Calculated properties

Calculations on nitrogen vacancies in wurtzite indium mononitride (space group P63mc) (charge +3) with PBEsol (partly with r²SCAN force constants) + T-matrix (remark: not checked against measurements; the defect's scattering is probably a little low; a charged defect's resonance can depend on the cell's size; the host's gap nearly or wholly closes in this functional; a lower structure may have been missed; this charge state may not be the stable one) yield a lowest frequency of resonant phonon scattering, identified from phase shifts, sharp or broad of 1.7 THz. Calculations on the decomposition Mo(PF3)5* → Mo(PF3)4* + PF3* on MoSi2(110) (tetragonal, Mo/Si-terminated) with rev-vdW-DF2 (remark: this method puts whole depositions too far uphill) yield a surface reaction energy ΔE, each adsorbate in its own cell of -2.15 eV.